Ag2 O11 Ta4 (R-3c, #167)
functional: r2SCANh
volume: 12 Å³ per atom

B4 Mg1 (Pnma, #62)
functional: hybrid DFT (HSE06)
computed least direct gap: 1.11 eV

FeCrTeO6 (P-421m), temperature: 300
functional: DFT (r2SCAN)
remark: without scattering by spins
lattice thermal conductivity in its best direction at 300 K by the Boltzmann equation in r2SCAN: 20.69 W/(m K)
mean lattice thermal conductivity with one isotope of each element at 300 K by the Boltzmann equation in r2SCAN: 20.41 W/(m K)
lattice thermal conductivity along a at 300 K by the Boltzmann equation in r2SCAN: 19.82 W/(m K)
lattice thermal conductivity along b at 300 K by the Boltzmann equation in r2SCAN: 19.82 W/(m K)
lattice thermal conductivity along c at 300 K by the Boltzmann equation in r2SCAN: 20.69 W/(m K)

Al1 Pt1 Sc1 (Pnma, #62), (001) surface plane
functional: DFT (r2SCAN)
surface energy: 1.7 J/m²

TbPdSb2 (P4/nmm)
functional: DFT (r2SCAN)
energy of formation: -0.9 eV per atom

Ge1 Ni4 Si3 (P21/m, #11)
functional: r2SCAN, from the Fermi surface
mean plasma frequency: 5.22 eV

Zn3BeTe4 (P-43m)
functional: HSEsol
remark: without LO-TO splitting
top optical phonon: 434 cm⁻¹

Ta3W (Immm)
functional: the Boltzmann equation for a metal (on r2SCAN's electron-phonon coupling, with PBEsol's spin-orbit correction)
mean free path of electrons at 300 K: 6.0 nm
phonon-limited resistivity at 300 K: 13.13 μΩ cm
resistivity at 300 K of a square wire 8 nm wide in r2SCAN, with any correction for spin-orbit coupling: 15.3 μΩ cm
Drude lifetime of the electrons at 300 K in r2SCAN, with any correction for spin-orbit coupling: 8.8 fs
ratio of the highest to the lowest resistivity by direction in r2SCAN, with any correction for spin-orbit coupling: 2.04
phonon-limited resistivity at 300 K along the best direction in r2SCAN, with any correction for spin-orbit coupling: 9.60 μΩ cm